Formula  Symmetry  Case  Theory  Bulk modulus [GPa]
cubic lithium palladium antimonide LiPd$_{2}$Sb  Fm$\bar{3}$m, no. 225  -  MACE-MPA-0 (machine-learned potential)  96
orthorhombic lead tin sulfide Pb$_{2}$SnS$_{3}$  Immm, no. 71  initial space group Imm2  r²SCAN  58